First-principles data

crystal  symmetry  case  theory  result
ZnCo<sub>8</sub>  No. 139  -  r2SCAN meta-GGA  real relative permittivity (n² − k²) at 633 nm -12; imaginary part of the relative permittivity at 633 nm 20
Y3ScS6  P21/m  -  HSE06 hybrid DFT  computed E<sub>gap</sub> 1.85 eV
Be<sub>2</sub>LiRbBr<sub>6</sub>  No. 148  -  r2SCAN+rVV10  hole effective mass in the ab plane 7.0 m₀; c-axis hole effective mass 18 m₀
CuIr<sub>4</sub>La<sub>2</sub>Ge<sub>3</sub>  No. 115  -  r2SCAN meta-GGA  average partial charge on lanthanum by Bader partitioning 1.65 e; average partial charge on iridium by Bader partitioning -1.05 e; average partial charge on copper by Bader partitioning 0.10 e; average partial charge on germanium by Bader partitioning 0.26 e
Co<sub>2</sub>Rb<sub>3</sub>H<sub>9</sub>  No. 194  -  HSE06 hybrid DFT  computed E<sub>gap</sub> 3.94 eV
PbAs2O6  P63/mcm  -  r2SCAN meta-GGA  V<sub>zz</sub> at the Pb nucleus -17.1 ×10²¹ V/m²; electric field gradient asymmetry η at the lead nucleus 0.00; V<sub>zz</sub> at the As nucleus 1.28 ×10²¹ V/m²; electric field gradient asymmetry η at the arsenic nucleus 0.00; absolute value of the nuclear quadrupole coupling constant of arsenic 9.66 MHz; position of the highest-frequency peak in the arsenic NQR spectrum 4.83 MHz
AgB<sub>2</sub>PO<sub>6</sub>  No. 15  -  r2SCAN+rVV10  energy separation ΔE to the next valence band 0.75 eV
PtPdMnO<sub>6</sub>  No. 163  -  r2SCAN meta-GGA  VB1–VB2 splitting in the spin channel of the VBM 0.00 eV
CuCo<sub>3</sub>La<sub>4</sub>  No. 25  -  r2SCAN meta-GGA  intraband plasma frequency 2.27 eV; root-mean-square Fermi velocity 2.23 ×10⁵ m/s; ρ<sub>0</sub> × λ 23.9 ×10⁻¹⁶ Ω m²; minimum plasma frequency 1.55 eV; largest intraband plasma frequency 3.25 eV; best-axis ρλ 12.7 ×10⁻¹⁶ Ω m²
SrAl2(SeO3)4  P-1  -  r2SCAN shifted to the HSE06 gap  static index of refraction (electronic only) 1.83; ion-clamped dielectric constant 3.34; index of refraction at 589 nm 1.86; Δn(λ → ∞) 0.132; birefringence at 589 nm 0.142; Abbe no. 42
AlInCu  No. 129  -  r2SCAN meta-GGA  wavelength of the reflectance dip 650 nm; reflectance R(λ<sub>dip</sub>) 47 %
Mg2Pd2Bi  P4/mbm  -  r2SCAN meta-GGA  width of the hyperbolic region 0.00 eV; average interband ε₂ between 800 and 2500 nm 44
Zr2Ir2Au  P4/mbm  193Ir Mössbauer spectrum  r2SCAN meta-GGA  Ir Mössbauer isomer shift with respect to iridium metal 1.60 mm/s
Cs2Tm2HfS6  C2/m  -  r2SCAN+rVV10  energy separation ΔE to the next valence band 0.00 eV
In<sub>3</sub>Pt<sub>2</sub>Ti<sub>3</sub>  No. 189  -  r2SCAN meta-GGA  μ<sub>0M</sub> 0.042 T; spin polarisation at the Fermi level 15 %
V<sub>2</sub>Nb<sub>4</sub>Si<sub>3</sub>C<sub>3</sub>  No. 15  -  r2SCAN meta-GGA  ΔH<sub>f</sub> -0.59 eV per atom